Calculated properties

Compound & Space group & System & Method & Remark & Result & lab value \\
\hline
Er6Cu16Al7 & Fm-3m, no. 225 & - & DFT (r2SCAN) & 4f levels left out & computed electronic band gap 0.00 eV & - \\
Ca2NBr & R-3m, no. 166 & - & DFT (r2SCAN) & - & atomic volume 20.3 Å^3/atom & - \\
NaV2O4 & C2/c & - & r2SCAN+DMFT on the frontier bands at 600 K & - & instantaneous local magnetic moment along one axis from DMFT on the frontier bands 1.49 Bohr magnetons & - \\
W2Mn3Si & P63/mmc, no. 194 & - & DFT (r2SCAN) & with spin-orbit coupling & energy relative to competing phases 56 meV/atom & - \\
B1 NaCl & - & - & DFT (r2SCAN) & - & formation energy from the elements -2.10 eV atom⁻¹ & formation enthalpy = -411 kJ/mol (298 K, bomb calorimetry) \\
CdIn2GeAs4 & I-42m, no. 121 & - & DFT (r2SCAN) & - & density ρ 5.52 g/cm³; energy relative to competing phases 6 meV/atom; E_coh 2.92 eV atom⁻¹ & - \\
pyrochlore Mn2In2O7 & - & couplings: orders-hse06, transition: Curie, tesla: 5, scale: 0.4 & classical Monte Carlo in a field (on HSE06's hand-scaled couplings and r2SCAN+U's moments) & with the couplings times 0.4 & maximum magnetic entropy change for a field change of 5 T 9.6 J/(kg K); peak isothermal entropy change per unit volume in a 5 T field 62.3 mJ/(cm³ K) & - \\
brownmillerite Ca2Al2O5 & - & - & diffusion Monte Carlo on cohesion (with LDA's fixed nodes) & - & DMC atomization energy per atom 6.05 eV atom⁻¹ & - \\